molybdenum rhenium sulfide MoReS4 (Cm, monoclinic) by PBE+D3(BJ) → average DOS within approximately ±0.2 eV of the Fermi level 0.447 states/eV per atom
ordered Cd0.5Zn0.5 (P-6m2, hexagonal), (11-20) facet, slab thickness = 7.3 Å by revPBE → average DOS within approximately ±0.2 eV of the Fermi level 0.436 states/eV per atom